DFT results

Compound	System	Theory	Remark	Excess stress per surface in the direction of the 5.06 Å cell edge (positive values tensile) [N/m]	Excess in-plane normal force per unit width per face perpendicular to the 5.06 Å cell edge (positive in tension) [N/m]	Magnitude of the shear component of the excess stress per face along the 5.06 Å axis [N/m]
t-Hf0.5Zr0.5O2 (001) slab in vacuum (P42/nmc, 6 cation layers)	4 H2O adsorbed on each side of the slab per 26 Å² cell, Hf and Zr on alternating planes, indexed to a 3.6 × 3.6 × 5.2 Å bulk cell	r2SCAN+rVV10	not checked against measurements; the film left that phase as it relaxed, and what it became depends on the search	0.32	-0.98	0.52